First-principles data

At the SCAN level, Sc2PdSb3 in P-4m2, no. 115 (+0.75% isotropic strain within the (001) plane) shows a density of states within about 0.2 eV of the Fermi level of 0.627 states/eV per atom.
At the r²SCAN level, Ag2In5 in C2/m, no. 12 shows a density of states within about 0.2 eV of the Fermi level of 0.397 states/eV per atom.
According to LDA, TiHfCN in R3m, no. 160 has a density of states within about 0.2 eV of the Fermi level of 0.291 states/eV per atom and a mean Fermi velocity of 6.770 10⁵ m/s.
According to r²SCAN, cubic Pt3Al (ε_biax = +2% in the (111) plane, all other strains zero) has a density of states within about 0.2 eV of the Fermi level of 0.691 states/eV per atom, a mean Fermi velocity of 3.893 10⁵ m/s and a mean in-plane stress, positive in tension of 10.04 GPa.
According to WC, SrMnHgGa2 in P4/mmm has a density of states within about 0.2 eV of the Fermi level of 0.402 states/eV per atom, a spin polarisation near the Fermi level of -11.02 % and a largest spin moment on one atom of 1.408 μB.
According to LDA, Pt2Pd2Co5 in C2/m has a density of states within about 0.2 eV of the Fermi level of 1.024 states/eV per atom, a spin polarisation near the Fermi level of -56.36 % and a largest spin moment on one atom of 1.775 μB.
At the r²SCAN level, Co7Al in Fm-3m, no. 225 (+1.6% isotropic strain within the (001) plane) shows a density of states within about 0.2 eV of the Fermi level of 0.650 states/eV per atom, a spin polarisation near the Fermi level of -60.20 %, a largest spin moment on one atom of 1.890 μB, an energy relative to the unstrained cell of 1.432 meV/atom and a mean in-plane stress, positive in tension of 1.430 GPa.
According to r²SCAN, Ag3InSn2 in P6/mmm has a density of states within about 0.2 eV of the Fermi level of 0.336 states/eV per atom, a shear modulus (Hill average) of 15.46 GPa, a Young's modulus (Hill average) of 42.90 GPa, an elastic constant C11 of 95.80 GPa, an elastic constant C12 of 54.06 GPa and an elastic constant C13 of 47.72 GPa.
According to BLYP, MnCo2Sn in Fm-3m (+1.5% biaxial strain in the (111) plane, other dimensions held) has a density of states within about 0.2 eV of the Fermi level of 0.325 states/eV per atom, a mean Fermi velocity of 5.473 10⁵ m/s, a spin polarisation near the Fermi level of 80.43 % and a largest spin moment on one atom of 3.143 μB. When unstrained MnCo2Sn (L2_1, Fm-3m) is measured, the ordered moment is 3.6 μB (for Mn).
At the PBEsol level, Hf2InC MAX phase in P63/mmc shows a density of states within about 0.2 eV of the Fermi level of 0.246 states/eV per atom.
According to HSE12, Ir7Al in I4/mmm, no. 139 has a density of states within about 0.2 eV of the Fermi level of 0.456 states/eV per atom.
According to WC, Ru3Ni in Pmm2, no. 25 (+1.5% isotropic strain within the (001) plane) has a density of states within about 0.2 eV of the Fermi level of 1.031 states/eV per atom and a mean Fermi velocity of 3.530 10⁵ m/s.
At the LDA (VWN) level, PdAu2In2 in P-3m1, no. 164 shows a density of states within about 0.2 eV of the Fermi level of 0.376 states/eV per atom.
According to r²SCAN, ZrPdAuIn in F-43m, no. 216 (-1% isotropic strain within the (111) plane) has a density of states within about 0.2 eV of the Fermi level of 0.416 states/eV per atom, a mean Fermi velocity of 6.156 10⁵ m/s, an energy relative to the unstrained cell of 2.999 meV/atom and a mean in-plane stress, positive in tension of -2.551 GPa.
At the LDA (VWN) level, Ti2Ni3Si4 in P-3m1 shows a density of states within about 0.2 eV of the Fermi level of 0.435 states/eV per atom.
According to r²SCAN, Ba2Au3Ge in Imm2, no. 44 has a density of states within about 0.2 eV of the Fermi level of 0.460 states/eV per atom.